Calculations on tetragonal PdNi$_4$(100) (space group I4/mmm, No. 139) (8.9 Å thick film) with r2SCAN yield a surface energy γ of 2.12 J/m2.
With r²SCAN+rVV10, we obtain for monoclinic TiNbCN(001) (space group C2/m, No. 12) (15.5 Å thick film) a surface energy γ of 2.20 J/m2.
Calculations on orthorhombic Cu$_2$AsSe$_2$S(010) (space group Cmc2$_1$, No. 36) (7.3 Å thick film) with r2SCAN yield a surface energy γ of 0.12 J/m2.
Calculations on monoclinic IrPtGe$_2$(001) (space group P2$_1$/m, No. 11) (6.2 Å thick film) with r²SCAN+SOC (remark: doubtful: it includes the strain energy of another functional's geometry) yield a surface energy γ of 1.42 J/m2.
With r²SCAN+D3(BJ), we obtain for rhombohedral Sc$_4$RhPd$_2$Ag(10$\bar{1}$0) (space group R$\bar{3}$m, No. 166) (4.0 Å thick film) (remark: doubtful: it includes the strain energy of another functional's geometry) a surface energy γ of 1.75 J/m2.
With r²SCAN+SOC, we obtain for orthorhombic SrCaInN(001) (space group Cmcm, No. 63) (4.9 Å thick film) (remark: doubtful: it includes the strain energy of another functional's geometry) a surface energy γ of 0.62 J/m2.
With PET-OMAD-S (machine-learned potential), we obtain for trigonal La$_6$AuAg$_2$(10$\bar{1}$0) (space group P$\bar{3}$m1, No. 164) (9.4 Å thick film) a surface energy γ of 0.75 J/m2.
With r2SCAN, we obtain for monoclinic PtIn$_5$(100) (space group P2$_1$/m, No. 11) (12.5 Å thick film) a surface energy γ of 0.57 J/m2.
Calculations on rhombohedral InBiTe$_2$(11$\bar{2}$0) (space group R$\bar{3}$m, No. 166) (6.7 Å thick film) with r2SCAN yield a surface energy γ of 0.40 J/m2.
With r2SCAN, we obtain for tetragonal Ag$_3$CuAl$_3$(110) (space group I4mm, No. 107) (6.3 Å thick film) a surface energy γ of 1.01 J/m2.
Calculations on As1 Se3 Tl1(100) (space group P21) (14.3 Å slab) with PET-MAD-S 1.6 (machine-learned potential) yield a surface energy γ of 0.30 J/m2.
With r2SCAN, we obtain for the (110) surface of MgCdS2 (space group Pmc21) (14.1 Å film) a surface energy γ of 0.53 J/m2.
With HSE06, we obtain for the (001) facet of orthorhombic VF$_3$ (vanadium trifluoride) (space group Pnma, No. 62) (7.8 Å thick film) (remark: doubtful: it includes the strain energy of another functional's geometry) a surface energy γ of 0.89 J/m2.
Calculations on the (110) facet of tetragonal HfS (hafnium monosulfide) (space group I4$_1$md, No. 109) (8.3 Å thick film) with HISS (remark: doubtful: it includes the strain energy of another functional's geometry) yield a surface energy γ of 1.79 J/m2.
Calculations on the (100) surface of Cs2SCl4Br2 (space group I4/mmm) (11.1 Å film) with r²SCAN+D3(BJ)+SOC yield a surface energy γ of 0.20 J/m2.
Calculations on tetragonal CoAl$_3$(100) (space group P4$_2$/mnm, No. 136) (12.4 Å thick film) with PBEsol yield a surface energy γ of 2.11 J/m2.
Calculations on orthorhombic HfZr$_3$N$_2$(010) (space group Amm2, No. 38) (7.6 Å thick film) with HSEsol (remark: doubtful: it includes the strain energy of another functional's geometry) yield a surface energy γ of 2.38 J/m2.
With PBEsol, we obtain for hexagonal YbPdPb(10$\bar{1}$0) (space group P$\bar{6}$2m, No. 189) (20.3 Å thick film) a surface energy γ of 1.04 J/m2.
With PBEsol+D3, we obtain for monoclinic Au$_4$Ag$_3$In$_2$(001) (space group C2/m, No. 12) (8.4 Å thick film) (remark: doubtful: it includes the strain energy of another functional's geometry) a surface energy γ of 1.69 J/m2.
Calculations on the (100) surface of Pt2NiCu3 (space group C2/m) (7.8 Å film) with EAM (force field) yield a surface energy γ of 2.53 J/m2.
With LDA, we obtain for the (100) surface of MgCd4Se5 (space group I-4) (14.4 Å film) (remark: doubtful: it includes the strain energy of another functional's geometry) a surface energy γ of 0.81 J/m2.
With EAM (force field), we obtain for rhombohedral Ta$_2$Mo$_5$(0001) (space group R$\bar{3}$m, No. 166) (12.8 Å thick film) a surface energy γ of 2.57 J/m2.
With HSE03, we obtain for the (100) surface of W3Al8 (space group C2/m) (4.5 Å film) (remark: doubtful: it includes the strain energy of another functional's geometry) a surface energy γ of 2.27 J/m2.
With HSE06, we obtain for tetragonal Cs$_2$TeCl$_4$Br$_2$(100) (space group I4/mmm, No. 139) (3.8 Å thick film) a surface energy γ of 0.09 J/m2.